Simulation summary

At the DFT-HSE06 level, Mg2Sb3As (#5) shows a calculated density of 4.643 g/cc, a ⟨dNN⟩ of 2.688 Å, a unit-cell edge length a of 9.517 Å, a b of 8.679 Å, a unit cell dimension c of 4.901 Å and an angle between the a and c axes of the conventional cell of 120.2 degrees.
According to DFT-PBEsol, PdNi2Ga (#123) has a net magnetic moment μ of 0.19 μB per atom.
At the DFT-PBEsol level, RbCdInF6 (P312) shows a K0 of 27 GPa.
At the DFT-PBEsol level, CdSnSeO6 (#149) (remark: without LO-TO splitting) shows a highest optical phonon frequency at Γ of 650 cm^-1.
According to EAM (force field), Ti2TaMo2 (#166) has an average volume per atom of 16.9 Å³ per atom.
According to AM05, CsTl2NbSe4 (#121) has a calculated energy band gap of 2.10 eV.
At the HISS level, CuIn3P2Te2 (P-4m2) shows a calculated minimum direct band gap of 1.240 eV and a hole effective mass (harmonic mean over directions) of 0.226 m₀.
Experiment gives BeO (P63mc) a density of 3.01 g/cm³ (theoretical density). At the DFT-PBEsol level, rock-salt BeO shows a calculated density of 3.504 g/cc, a ⟨dNN⟩ of 1.810 Å, a unit-cell edge length a of 3.619 Å and a mean distance d_avg of the 6 nearest atoms from the Be site of 1.810 Å.